Mg2RhIrSn4 (Amm2, no. 38) was studied in DFT-r2SCAN, where its lightness (L*) equals 77, its CIELAB red-green coordinate a* equals 0.00, its CIE b* equals 3 and its CIELAB chroma equals 3.